Simulation summary

[hybrid DFT (HSE06)] SrOs2O6 (P-31m, trigonal): computed least direct gap = 2.47 eV, computed band gap with spin-orbit coupling = 2.22 eV